compound & symmetry & case & method & remark & result \\
\hline
clean Si(111)-2×2 with adatoms & - & band of the antisymmetric deformation of GeH3 bonded to Si (2 modes per cell) at the reacting site after the step GeH4(g) → GeH3* + H* (at an adatom and the nearest rest atom (bare Si and bare Si)), cell area 1.5 nm² & rev-vdW-DF2 & the product may have lower forms & mean harmonic wavenumber weighted by IR intensity 846 1/cm \\
β-trisilicon tetranitride & - & defect pair of boron replacing silicon and the hydrogen interstitial, charge 0, C1 symmetry, local vibrational mode: the highest of 4, mainly a stretch of N-H & r²SCAN & - & harmonic wavenumber 3516 1/cm; harmonic LVM frequency ω after D-for-H substitution at the defect 2561 1/cm; harmonic vibrational frequency with one ¹⁴N atom 1.01 Å from the defect's H replaced by ¹⁵N 3509 1/cm \\
gaseous GaHF2⁻ & - & doublet, anion of: difluorohydridogallium & ωB97X-D3(BJ) & - & harmonic wavenumber of normal mode 1 of 6 in order of increasing frequency 190 1/cm; harmonic wavenumber of normal mode 2 of 6 in order of increasing frequency 530 1/cm; harmonic wavenumber of normal mode 3 of 6 in order of increasing frequency 532 1/cm; harmonic wavenumber of normal mode 4 of 6 in order of increasing frequency 555 1/cm; harmonic wavenumber of normal mode 5 of 6 in order of increasing frequency 560 1/cm; harmonic wavenumber of normal mode 6 of 6 in order of increasing frequency 1677 1/cm \\
gallium mononitride & - & nitrogen self-interstitial, charge -1, Cs symmetry, local vibrational mode: the 2nd highest of 5, mostly of atoms other than the defect's N & RPBE at r²SCAN's lattice & - & harmonic wavenumber 895 1/cm \\
α-cristobalite SiO2(101) with 4.9 single silanols per nm² & - & band of the bend of CH bonded to two C and Hf (mixed with the Si-O stretch of OH bonded to Si; the 5th highest in wavenumber of 6 such; 2 modes per cell) at the reacting site after the step O-H* + HfCp(NMe2)3 → O-Hf(C5H5)(NMe2)2* + HNMe2, 1.6 nm² cell & rev-vdW-DF2 & such values missed their lab check in r2SCAN+rVV10; the product may have lower forms & mean harmonic wavenumber weighted by IR intensity 881 1/cm \\
bixbyite In2O3 & Ia-3 & Zr on In's site next to interstitial O, charge +1, C1 symmetry, local vibrational mode: the 2nd highest of 2, an asymmetric Zr-O-In stretch & PBEsol at r²SCAN's lattice & its lab check passed, but had no case like this; may lie within the host's longitudinal optical band & harmonic wavenumber 643 1/cm \\
Si0.5Ge0.5(100)-(2×1), with one H on each dimer atom & - & band of the Si-H stretch of SiH bonded to two Ge and Si (mixed with the Si-H stretch of SiH bonded to Ge and two Si; 2 modes per cell), 1.2 nm² cell & r²SCAN+rVV10 & one random arrangement of the alloy & mean harmonic wavenumber weighted by IR intensity 2161 1/cm; fundamental frequency in the Morse oscillator model 2080 1/cm; ν̃_harm with H replaced by ²H 1555 1/cm \\
4H-SiC & P63mc & interstitial C next to interstitial C, 4H polytype, charge 0, Cs symmetry, local vibrational mode: the highest of 7, shared by the defect's C and C & r²SCAN & - & harmonic wavenumber 1604 1/cm; harmonic wavenumber for ¹²C → ¹³C isotopic substitution at both C sites of the defect 1548 1/cm; harmonic LVM frequency ω with ¹³C instead of ¹²C at one neighbour 1.42 Å from the defect C atom 1598 1/cm \\